H3Se2 in P1, at 3 GPa by rev-vdW-DF2 → mean electron effective mass 0.30 electron masses
Al2Ti2O7 in C2/c, at 3 GPa by TPSS → mean electron effective mass 2.41 electron masses
ScInAl2N4 in Cmmm by SCAN+rVV10 (remark: doubtful) → mean electron effective mass 0.33 electron masses
LiCdPS4 in I-4 by DFT (PBEsol) → mean electron effective mass 1.52 electron masses
trigonal PtS6SnZr in P3m1, under biaxial strain of +0.5% in the (0001) plane by MVS → mean electron effective mass 0.69 electron masses
orthorhombic CuLuS2SeSr in Cmcm by DFT (PBEsol) → mean electron effective mass 0.66 electron masses
monoclinic LaNa2Se4Y in P2/m by r2SCAN-L (remark: doubtful) → mean electron effective mass 0.59 electron masses
monoclinic PbRb2Se4Sn2 in C2/m by DFT (PBEsol) (remark: doubtful) → mean electron effective mass 0.50 electron masses
tetragonal O5Pt2Y2 in P4_2/m by r2SCAN meta-GGA → mean electron effective mass 1.35 electron masses
triclinic Br4C4S3 in P-1, at p = 1 GPa by HSE06+D3 → mean electron effective mass 1.48 electron masses
Al7P5As2 in R3m by mTASK → mean electron effective mass 0.32 electron masses
UBi2O6 in P-3m1, +1% biaxial strain in the (0001) plane by HISS → mean electron effective mass 3.48 electron masses